Computed values

Formula; Case; Theory; Remark; Result
silanol-terminated SiO2(101) in the α-cristobalite structure, αOH = 4.9 OH/nm² (single silanols only); "reaction O-Ga(NMe2)2* + H → O-Ga(NMe2)(NMeCH2)* + H2 (hydrogen abstraction by a radical; following O-H* + Ga(NMe2)3 → O-Ga(NMe2)2* + HNMe2; the grafted Ga is bonded to one O and one OH of the surface), surface cell area 1.63 nm²"; r2SCAN+rVV10; "not checked against measurements; includes a rearrangement after desorption"; maximum uphill energy along the full pathway through desorption, from any state to any later one 0.02 eV
a-Al2O3 surface at a coverage of 7.2 F nm⁻²; etch step *AlF2 + *O + HF(g) + H2O(g) → *AlF2-F + *O-H + H2O(g), where F is shared with Al (HF splitting its H-F bond over AlF2 and O, with H2O as the proton's relay), site whose aluminum atom initially binds F, F, O and O at 1.65, 1.72, 1.79 and 1.82 Å respectively, in-plane cell area 1.11 nm²; HSE06-D3(BJ)//r2SCAN+rVV10; "not checked against measurements; a better way to the gas may need less; a higher saddle may lie on the way; one patch of a glass that a learned potential made; one site of one small amorphous model; other bonds change too; the barrier may be largely the molecule's release from another site; the molecule first splits at other atoms; the saddle covers only a later part of the step; the surface is metastable, as it has a lower form"; largest forward energy span between any two states of the reaction profile, including desorption 1.56 eV